Simulation summary

[r2SCAN] AuSiAs (space group R3m): ρ = 7.33 g/cc, E_hull (compound itself excluded from the hull) = 74 meV/atom, atomisation energy per atom = 3.76 eV per atom
[r2SCAN] NaGaAlSnAs₃ (space group R3m): ρ = 4.24 g/cc, atomisation energy per atom = 3.22 eV per atom